1. Gd-doped m-Hf0.75Zr0.25O2 (P21/c), 12.5 cat% Gd, with 3.12% compensating O vacancies, fully relaxed, single Hf21Zr7Gd4O62 SQS: r²SCAN+rVV10 mean Bader charge of Gd 2.20 e, mean Bader charge of Hf 2.71 e, mean Bader charge of Zr 2.67 e, mean Bader charge of O -1.36 e